## TaV6 (space group I4/mmm)
PET-MAD-S 1.6 (machine-learned potential) results
lowest zone-centre optic mode frequency (negative when imaginary): 57.91 cm⁻¹

## intermetallic Rh₃Mg₂In (space group P4/mmm)
PBEsol results
lowest zone-centre optic mode frequency (negative when imaginary): 102.4 cm⁻¹

## CrFeB₄ (chromium iron boride) (space group P6/mmm)
PET-OMat-S (machine-learned potential) results
lowest zone-centre optic mode frequency (negative when imaginary): 38.76 cm⁻¹

## C₂₈H₂₆Ge₂ (space group P1̄)
rVV10 results
lowest zone-centre optic mode frequency (negative when imaginary): 25.65 cm⁻¹

## In₄BAs₃Sb₂ (space group Cm)
MACE-MPA-0 (machine-learned potential) results
lowest zone-centre optic mode frequency (negative when imaginary): 42.48 cm⁻¹

## VPd₂Ge (vanadium palladium germanide) (space group I4/mmm)
PET-OMat-S (machine-learned potential) results
remark: not the ground state
lowest zone-centre optic mode frequency (negative when imaginary): 103.2 cm⁻¹

## Cu3AuZn (space group C2/c)
PET-OMat-S (machine-learned potential) results
lowest zone-centre optic mode frequency (negative when imaginary): 45.09 cm⁻¹

## intermetallic VWFe₄ (space group F4̄3m)
PET-OMat-S (machine-learned potential) results
lowest zone-centre optic mode frequency (negative when imaginary): 94.61 cm⁻¹

## Sn2HfS6, sheet, on the lattice of Sn2PtS6
PBEsol results
lowest zone-centre optic mode frequency (negative when imaginary): 24.59 cm⁻¹

## intermetallic Sc₃PtNi₂ (space group P4/mmm)
MACE-MPA-0 (machine-learned potential) results
lowest zone-centre optic mode frequency (negative when imaginary): 75.09 cm⁻¹

## Ce₂CuAuO₂S₂ (space group P2₁/m)
SevenNet-l3i5 (machine-learned potential) results
lowest zone-centre optic mode frequency (negative when imaginary): -56.50 cm⁻¹

## LuAlC (lutetium aluminum carbide) (space group Cmcm)
PET-MAD-S 1.6 (machine-learned potential) results
lowest zone-centre optic mode frequency (negative when imaginary): 121.3 cm⁻¹

## Fe₂PtAlC (iron platinum aluminum carbide) (space group P4/mmm)
PBEsol results
lowest zone-centre optic mode frequency (negative when imaginary): 31.32 cm⁻¹

## PbSnBeSe₃ (lead tin beryllium selenide) (space group P2₁/m)
SevenNet-0 (machine-learned potential) results
lowest zone-centre optic mode frequency (negative when imaginary): 27.71 cm⁻¹

## intermetallic MnFe₂PdNi₂ (space group Pmmm)
SevenNet-l3i5 (machine-learned potential) results
remark: not the ground state
lowest zone-centre optic mode frequency (negative when imaginary): 59.87 cm⁻¹

## Ba2MgSO6 (space group Fm-3m)
PBEsol results
lowest zone-centre optic mode frequency (negative when imaginary): 146.0 cm⁻¹
mean high-frequency relative permittivity: 4.261
static refractive index n(0) averaged over directions: 2.064
optical birefringence (extraordinary minus ordinary): 0.000

## ScAl₃S₄F₄ (space group P3m1)
rVV10 results
lowest zone-centre optic mode frequency (negative when imaginary): 65.73 cm⁻¹

## LiZr₃O₆ (lithium zirconium oxide) (space group Cm)
MACE-MPA-0 (machine-learned potential) results
lowest zone-centre optic mode frequency (negative when imaginary): 77.95 cm⁻¹

## ordered NaAlSe₀.₅S₁.₅ (space group C2)
PET-MAD-S 1.6 (machine-learned potential) results
lowest zone-centre optic mode frequency (negative when imaginary): 84.07 cm⁻¹

## FePdPtAu5 (space group Pmm2)
r²SCAN results
remark: not the ground state
lowest zone-centre optic mode frequency (negative when imaginary): 10.06 cm⁻¹

## intermetallic Pt₅Ni₄Co (space group P4/mmm)
EAM (force field) results
lowest zone-centre optic mode frequency (negative when imaginary): 41.29 cm⁻¹

## RbRhS₂ (rubidium rhodium sulfide) (space group R3m)
PET-OMAD-S (machine-learned potential) results
lowest zone-centre optic mode frequency (negative when imaginary): 82.27 cm⁻¹

## ZnCu₂Al₂Se₆ (zinc copper aluminum selenide) (space group P1)
PET-OMat-S (machine-learned potential) results
lowest zone-centre optic mode frequency (negative when imaginary): 50.41 cm⁻¹

## InAl₃NSb₃ (space group Pmm2)
PBEsol results
lowest zone-centre optic mode frequency (negative when imaginary): 23.90 cm⁻¹

## C₁₀H₁₀Br₄N₂Pt (space group C2/m)
r2SCAN+D3(BJ) results
lowest zone-centre optic mode frequency (negative when imaginary): 40.31 cm⁻¹

## NaCd₂AlTe₄ (sodium cadmium aluminum telluride) (space group I4̄2m)
PBEsol results
lowest zone-centre optic mode frequency (negative when imaginary): 29.68 cm⁻¹

## Nb₂Ge (niobium germanide) (space group I4/mcm)
PBEsol results
lowest zone-centre optic mode frequency (negative when imaginary): 87.90 cm⁻¹

## intermetallic YFe₂ (space group Fd3̄m)
PET-OMat-S (machine-learned potential) results
lowest zone-centre optic mode frequency (negative when imaginary): 139.6 cm⁻¹

## Ge₃SiC (space group Ima2)
PET-OMAD-S (machine-learned potential) results
lowest zone-centre optic mode frequency (negative when imaginary): -567.9 cm⁻¹

## RuCu3Al6 (space group P3m1)
PET-OMat-S (machine-learned potential) results
lowest zone-centre optic mode frequency (negative when imaginary): 83.86 cm⁻¹

## C₄H₆O₂Se₂ (space group P1̄), with the lattice vectors of C₄H₆O₂S₂
rVV10 results
lowest zone-centre optic mode frequency (negative when imaginary): 54.23 cm⁻¹

## C₁₀H₁₄FeN₄O₁₂ (space group P1̄)
rVV10 results
lowest zone-centre optic mode frequency (negative when imaginary): 64.66 cm⁻¹